{"compound": "MgSc2MnO6", "space_group": "R-3", "system": "(11-20) face, t_film = 5.3 Å", "method": "HSEsol", "E_vac − E_CBM [eV]": 4.38}
{"compound": "HfMoAs", "space_group": "P-62m", "system": "(10-10) face, t_film = 6.1 Å", "method": "DFT (r2SCAN)", "mean density of states in a window of roughly ±0.2 eV centred on E_F [states/eV per atom]": 0.705}
{"compound": "Y3PtAl3Si2", "space_group": "P-62m", "system": "neutral native Y interstitial, 27-atom cell, μ_i = μ_i(pure element)", "method": "hybrid DFT (HSE06)", "remark": "doubtful: it includes the strain energy of another functional's geometry", "E_form [eV]": 6.29}
{"compound": "Sc2In2Ga3N7", "space_group": "Cm", "method": "hybrid DFT (HSE06)", "atomic volume [Å^3/atom]": 10.9}
{"compound": "Ti4CO5", "space_group": "P-1", "system": "neutral missing O atom (site 3 of 3), 30-atom cell, μ_i = μ_i(pure element)", "method": "DFT (PBEsol)", "E_form [eV]": 5.19}
{"compound": "KMgCl3", "space_group": "P4/mbm", "system": "neutral K vacancy, 40-atom cell, from the pure elements", "method": "hybrid DFT (HSE06)", "remark": "doubtful: it includes the strain energy of another functional's geometry", "E_form [eV]": 6.14}
{"compound": "MgHfPt2Bi2", "space_group": "Fdd2", "system": "Zr-for-Hf substitution, on 1 of 4 sublattice sites", "method": "HISS", "calculated E_gap (HOMO-LUMO) [eV]": 0.115}
{"compound": "BaSrSi", "space_group": "Pnma", "method": "LAK", "remark": "doubtful: it includes the strain energy of another functional's geometry", "heat of formation [eV/atom]": -0.39}
{"compound": "CoNi5", "space_group": "P2/m", "system": "(001) face, t_film = 12.0 Å", "method": "vdW-DF-cx", "work function Φ [eV]": 5.02}
{"compound": "ScAgZnAl", "space_group": "F-43m", "system": "(110) face, t_film = 9.1 Å", "method": "rVV10", "work function Φ [eV]": 4.36}
{"compound": "KAgReBrCl5", "space_group": "P1", "method": "DFT (r2SCAN)", "heat of formation [eV/atom]": -1.09}
{"compound": "ilmenite-type CuVO3", "space_group": "R-3", "system": "Sb-for-Cu substitution, on 1 of 8 sublattice sites", "method": "AM05", "remark": "doubtful: it includes the strain energy of another functional's geometry", "substitutional energy [eV]": 1.01}
{"compound": "L10 AuCu", "system": "Be-for-Cu substitution, on 1 of 16 sublattice sites", "method": "PET-OMat-S (machine-learned potential)", "substitutional energy [eV]": 0.03}
{"compound": "La2PdAu3Ge4", "space_group": "P-4m2", "system": "In substituting for Ge (site 2 of 3), 1 in 16", "method": "DFT (r2SCAN)", "remark": "doubtful", "substitutional energy [eV]": -0.22}
{"compound": "Mg2YAg", "space_group": "F-43m", "system": "(110) surface, 12.4 Å film", "method": "r2SCAN+D3(BJ)+SOC", "calculated bandgap [eV]": 0.00}
{"compound": "Au6Ag5Ge", "space_group": "C2/m", "system": "(010) face, t_film = 4.3 Å", "method": "DFT (r2SCAN)", "mean density of states in a window of roughly ±0.2 eV centred on E_F [states/eV per atom]": 0.377}
{"compound": "Au5AgSi", "space_group": "P4/mmm", "system": "neutral native Ag interstitial, 28-atom simulation cell", "method": "LAK", "mean density of states in a window of roughly ±0.4 eV centred on E_F [states/eV per atom]": 0.276}
{"compound": "CoCuIn2", "space_group": "P6/mmm", "system": "Mg-for-In substitution (next to 6 Cu), on 1 of 18 sublattice sites", "method": "DFT (PBEsol)", "mean density of states in a window of roughly ±0.4 eV centred on E_F [states/eV per atom]": 0.712, "degree of spin polarisation around E_F [%]": -50.57, "net spin magnetisation per cell [μB]": 9.175, "largest atomic spin magnetic moment [μB]": 1.061}
{"compound": "RbYTlInI6", "space_group": "R3", "method": "DFT (r2SCAN)", "remark": "doubtful", "c lattice constant [angstrom]": 22.52}
{"compound": "V3Se", "space_group": "Pm-3n", "method": "DFT (PBEsol)", "bulk modulus K [GPa]": 203}
{"compound": "Co4ZnAl5", "space_group": "P4/mmm", "system": "(110) face, t_film = 8.0 Å", "method": "DFT (PBEsol)", "mean density of states in a window of roughly ±0.2 eV centred on E_F [states/eV per atom]": 0.644}
{"compound": "LaAgO", "space_group": "P4/nmm", "system": "Mn-for-Ag substitution, on 1 of 8 sublattice sites", "method": "OFR2", "remark": "doubtful: the moment doesn't fit the electron count, so bands are partly filled on this k-mesh", "net spin magnetisation per cell [μB]": 4.444, "largest atomic spin magnetic moment [μB]": 4.158}
{"compound": "ordered Cd0.2Zn0.8Se0.2Te0.8", "space_group": "Imm2", "system": "(100) face, t_film = 4.3 Å", "method": "hybrid DFT (HSE06)", "calculated smallest direct gap [eV]": 3.118}
{"compound": "Ti2Pd", "system": "(101)-oriented film, t ≈ 12 Å, outermost Ti atoms replaced with Bi", "method": "DFT (PBEsol)", "mean density of states in a window of roughly ±0.2 eV centred on E_F [states/eV per atom]": 0.793}